Computed values

Within anisotropic Eliashberg theory in r2SCAN, NiMoB2 (Pnma) is found to have a r2SCAN superconducting critical temperature from the anisotropic Eliashberg equations with any spin–orbit coupling (SOC) correction applied of 0.0 K.
Within r2SCAN, from the Fermi surface, AcPt3 (P63/mmc) is found to have a mean free-carrier plasma frequency ωpl of 2.87 eV.
Within DFT-r2SCAN, GaNi3Sc4 (110) (Im-3m) (non-spin-polarized) is found to have a surface energy of 1.38 J/m^2.
Within Boltzmann equation in the hybrid HSE06, InZn3CuS5 (C2221) (temperature: 300) is found to have a direction-averaged lattice thermal conductivity κ_lat at 300 K from the HSE06 phonon BTE of 12.20 W/(m·K), a smallest principal value of the HSE06 BTE lattice thermal conductivity tensor at 300 K of 10.74 W/(m·K), a κL,max/κL,min at 300 K (HSE06, BTE) of 1.24 and a mean fractional phonon linewidth ⟨Γ/ω⟩ at T = 300 K from HSE06 of 1.9 %.